SG4 gives Ni$_6$TiP (P4/mmm, no. 123) a D(E) averaged from about 0.2 eV below to about 0.2 eV above E$_F$ of 0.540 states/eV per atom.
DFT-PBEsol gives Be2SnPbAs4 (I-4) a D(E) averaged from about 0.2 eV below to about 0.2 eV above E$_F$ of 0.033 states/eV per atom.
DFT-PBEsol gives Al$_5$Cr$_2$V$_2$ (Immm, no. 71) (+1% biaxial strain in the (001) plane) a D(E) averaged from about 0.2 eV below to about 0.2 eV above E$_F$ of 0.754 states/eV per atom, a spin polarisation of the electronic states near the Fermi level of -2.93 %, a largest atomic spin magnetic moment of 1.212 μ_B, an energy relative to the unstrained structure of 2.228 meV/atom and an avg. in-plane stress (+ = tension) of 2.695 GPa.
DFT-HSE06 gives Pd$_6$SbTe$_2$ (I4mm, no. 107) (+1% biaxial strain in the (001) plane, other dimensions held) a D(E) averaged from about 0.2 eV below to about 0.2 eV above E$_F$ of 0.331 states/eV per atom, an energy relative to the unstrained structure of 2.322 meV/atom and an avg. in-plane stress (+ = tension) of 1.886 GPa.
WC predicts that In (I4/mmm, no. 139) has a D(E) averaged from about 0.2 eV below to about 0.2 eV above E$_F$ of 0.437 states/eV per atom and an average electron speed at the Fermi level of 15.24 10⁵ m/s.
rev-vdW-DF2 predicts that PtSnS$_3$Te (P3m1, no. 156) has a D(E) averaged from about 0.2 eV below to about 0.2 eV above E$_F$ of 0.397 states/eV per atom, a G$_{Hill}$ of 14.88 GPa, an E$_{Hill}$ of 38.91 GPa, an elastic stiffness c11 of 84.81 GPa, an elastic stiffness c12 of 24.19 GPa and an elastic stiffness c13 of 23.56 GPa.
DFT (LDA) gives FeZn2Al6 (P-62m) a D(E) averaged from about 0.2 eV below to about 0.2 eV above E$_F$ of 0.416 states/eV per atom.
optB88-vdW gives InCu$_6$V (P4/mmm, no. 123) (on the lattice of VPd6In) a D(E) averaged from about 0.2 eV below to about 0.2 eV above E$_F$ of 0.596 states/eV per atom, a spin polarisation of the electronic states near the Fermi level of 13.11 % and a largest atomic spin magnetic moment of 2.043 μ_B.
DFT-PBEsol gives Hf2NbSi2Ge (Cmmm) (on the lattice of Hf2VSi2Ge) (remark: doubtful) a D(E) averaged from about 0.2 eV below to about 0.2 eV above E$_F$ of 0.466 states/eV per atom.
DFT (LDA) gives AgMo$_4$ (I4/m, no. 87) a D(E) averaged from about 0.2 eV below to about 0.2 eV above E$_F$ of 0.966 states/eV per atom.
optB88-vdW predicts that L12 Pt$_3$Ti (Pm$\bar{3}$m, no. 221) (+1% uniaxial strain along [001], other dimensions held) (remark: doubtful) has a D(E) averaged from about 0.2 eV below to about 0.2 eV above E$_F$ of 0.547 states/eV per atom and an average electron speed at the Fermi level of 2.178 10⁵ m/s.
r2SCAN+SOC gives RuNb$_7$ (Im$\bar{3}$m, no. 229) (+1.5% uniaxial strain along [001]) a D(E) averaged from about 0.2 eV below to about 0.2 eV above E$_F$ of 1.079 states/eV per atom, an energy relative to the unstrained structure of 2.294 meV/atom and a tension-positive uniaxial stress of 2.963 GPa.
DFT-r2SCAN predicts that Hg$_2$PbSe$_2$Te (Immm, no. 71) (on the lattice of PbCd2Se2Te) has a D(E) averaged from about 0.2 eV below to about 0.2 eV above E$_F$ of 0.302 states/eV per atom.
HSEsol gives CoTaGe$_2$ (P4/nmm, no. 129) (on the lattice of HfCoGe2) a D(E) averaged from about 0.2 eV below to about 0.2 eV above E$_F$ of 0.338 states/eV per atom.
N12 predicts that Al$_3$ZnNb$_2$ (R$\bar{3}$m, no. 166) has a D(E) averaged from about 0.2 eV below to about 0.2 eV above E$_F$ of 0.288 states/eV per atom.
DFT (LDA) predicts that ordered SrIn$_{0.75}$Al$_{0.25}$ (Pmm2, no. 25) has a D(E) averaged from about 0.2 eV below to about 0.2 eV above E$_F$ of 0.639 states/eV per atom.
AM05 gives CuMgSTe (P4/mmm, no. 123) (at 4.5 GPa) a D(E) averaged from about 0.2 eV below to about 0.2 eV above E$_F$ of 0.384 states/eV per atom and an average electron speed at the Fermi level of 5.687 10⁵ m/s.
GW (G₀W₀@PBEsol) gives hcp Nb (P6$_3$/mmc, no. 194) a D(E) averaged from about 0.2 eV below to about 0.2 eV above E$_F$ of 1.346 states/eV per atom and an average electron speed at the Fermi level of 4.716 10⁵ m/s.
DFT (LDA) predicts that InGa3As2Bi2 (Pmm2) (on the lattice of InGa3As2Sb2) has a D(E) averaged from about 0.2 eV below to about 0.2 eV above E$_F$ of 0.054 states/eV per atom.
AM05 gives Ta2Se3 (P21/m) a D(E) averaged from about 0.2 eV below to about 0.2 eV above E$_F$ of 0.432 states/eV per atom.
AM05 predicts that Au$_7$Co$_3$ (C2/m, no. 12) has a D(E) averaged from about 0.2 eV below to about 0.2 eV above E$_F$ of 1.219 states/eV per atom, a spin polarisation of the electronic states near the Fermi level of -77.40 % and a largest atomic spin magnetic moment of 1.804 μ_B.
r2SCAN+rVV10 gives ScBN2 (P21/m) a D(E) averaged from about 0.2 eV below to about 0.2 eV above E$_F$ of 0.269 states/eV per atom.
revTPSS predicts that Zn$_3$Au$_2$Ni$_3$ (P$\bar{4}$m2, no. 115) (+0.75% uniaxial strain along [001]) has a D(E) averaged from about 0.2 eV below to about 0.2 eV above E$_F$ of 0.380 states/eV per atom, an energy relative to the unstrained structure of 0.013 meV/atom and a tension-positive uniaxial stress of 0.808 GPa.
PBEsol+SOC predicts that L12 FePt3 (Pm-3m) (remark: not the ground state) has a D(E) averaged from about 0.2 eV below to about 0.2 eV above E$_F$ of 1.148 states/eV per atom, a largest atomic spin magnetic moment of 3.211 μ_B and a largest magnitude of the atomic orbital moment μ$_L$ of 0.079 μ_B. In experiments on it, the ordered moment is 3.3 μB (Cu3Au type, for Fe, 0 K, saturation moment).